First-principles data

HSE06 on r²SCAN geometries gives an O atom (bonded to 3 In; 3.42 Å from the defect) at an O vacancy holding two H (charge +2; as one H on metal and a hydroxyl; the missing O was bonded to 2 In and 1 Zn; nearest metals In at 2.0 Å, Zn at 2.5 Å, Zn at 2.8 Å, Zn at 3.7 Å and Ga at 4.0 Å) in low-density amorphous structure of InGaZnO₄ at 4.75 grams per cubic centimetre (remark: such values missed their lab check; a learned potential made the glass; includes a lasting rearrangement of the glass) a quadrupole coupling C_Q of ¹⁷O of 5.86 MHz.
r²SCAN on r²SCAN+rVV10 geometries gives the reaction Si-O + H2O → Si-OH + H-O of one molecule with one Si-O bond in ordinary-density a-SiO₂ constructed with a bond-switching algorithm (via the lowest-energy TS located among the bonds studied) (remark: barely checked against measurements; the glass is a bond-switching model; probably about 0.2 eV too low, to judge by coupled cluster on molecules; the attacked bond doesn't fully break) an activation barrier (from the molecule's lowest state beside the bond) of 0.89 eV.